* NbSi2 (P6_222, No. 180), H_{i} migration, rate-limiting transition state for 3D diffusion, H with 3 Si and 1 Nb neighbors: DFT (r2SCAN) vibrational energy ħω of H in the fixed host (lower of two modes across the path) 127 meV, vibrational energy ħω of H in the fixed host (higher of two modes across the path) 201 meV
* Ta (P4_2/mnm, No. 136), point defect H_{i}, alternative low-energy site, H coordinated by 4 Ta, 1.93 Å from the nearest ideal Ta position: DFT (r2SCAN) vibrational energy ħω of H in the fixed host (lowest of three modes) 113 meV, vibrational energy ħω of H in the fixed host (middle of three modes) 150 meV, vibrational energy ħω of H in the fixed host (highest of three modes) 157 meV